First-principles data

rhombohedral MnBi2Te4 (space group R-3m), freestanding sheet, number of layers: 2 by optB88-vdW → cleaving energy 0.33 J m-2
monoclinic Sn2PtS4Se2 (space group C2/m), freestanding sheet, 1-layer-thick film by PBE+D3(BJ) → cleaving energy 0.37 J m-2
monoclinic ordered GaSe0.75S0.25 (space group Cm), freestanding sheet, number of layers: 4 by PET-OMAD-S+D3(BJ) (machine-learned potential) → cleaving energy 0.49 J m-2
hexagonal boron nitride (space group P-6m2), freestanding sheet, number of layers: 3 by LDA → cleaving energy 0.16 J m-2
monoclinic germanium arsenide (space group C2/m), freestanding sheet, number of layers: 2 by SevenNet-l3i5+D3(BJ) (machine-learned potential) → cleaving energy 0.50 J m-2
alpha-SnS (space group Pnma), sheet, 5 layers by rev-vdW-DF2 → cleaving energy 0.52 J m-2
orthorhombic carbon (space group Fmmm), freestanding sheet, number of layers: 2 by r2SCAN+rVV10 → cleaving energy 0.39 J m-2
monoclinic PbGeAs2 (space group Cm), freestanding sheet, number of layers: 2 by PBE+D3(BJ) → cleaving energy 0.68 J m-2
CuI (space group P3m1), sheet, 2 layers by PBE+D3(BJ) → cleaving energy 0.34 J m-2
monoclinic BiSbTe3 (space group Cm), freestanding sheet, number of layers: 2 by r2SCAN+D3(BJ) → cleaving energy 0.48 J m-2
3R-molybdenum diselenide, freestanding sheet, number of layers: 2 by PBE+D3(BJ) → cleaving energy 0.56 J m-2
Hf4SeS3Te4 (space group P3m1), sheet, 1 layer by PBE+D3(BJ) → cleaving energy 0.43 J m-2
TaSe2 (space group P63/mmc), sheet, 5 layers by r2SCAN+D3(BJ)-ATM+SOC (remark: doubtful: it includes the strain energy of another functional's geometry) → cleaving energy 0.31 J m-2
orthorhombic tantalum nickel selenide, freestanding sheet, 1-layer-thick film by PBE+D3(BJ) → cleaving energy 0.50 J m-2
tetragonal CuSnO2 (space group P4mm), freestanding sheet, 1-layer-thick film by LDA → cleaving energy 0.24 J m-2
monoclinic ordered SnS1.5Se0.5 (space group Pm), freestanding sheet, 1-layer-thick film by PBE+D3(BJ) → cleaving energy 0.33 J m-2
2H-SnS2 (space group P-3m1), sheet, 3 layers by PBE+D3(BJ) → cleaving energy 0.34 J m-2
PbC2O4 (space group P-1), sheet, 1 layer by rev-vdW-DF2 → cleaving energy 0.50 J m-2
hexagonal ordered In0.5Ga0.5Te (space group P6_3mc), freestanding sheet, number of layers: 3 by SevenNet-0+D3(BJ) (machine-learned potential) → cleaving energy 0.32 J m-2
GeP (space group C2/m), sheet, 2 layers by PBE+D3(BJ) → cleaving energy 0.55 J m-2
orthorhombic ordered Sn0.5Ge0.5Se (space group Pmc2_1), freestanding sheet, number of layers: 2 by rev-vdW-DF2 → cleaving energy 0.54 J m-2
ε-gallium selenide, freestanding sheet, number of layers: 3 by PBE+D3(BJ) → cleaving energy 0.31 J m-2
rhombohedral PbZnSeTe (space group R3m), freestanding sheet, number of layers: 4 by PET-MAD-S 1.6+D3(BJ) (machine-learned potential) → cleaving energy 0.28 J m-2
trigonal SnSTe (space group P3m1), freestanding sheet, number of layers: 2 by PBE+D3(BJ) → cleaving energy 0.35 J m-2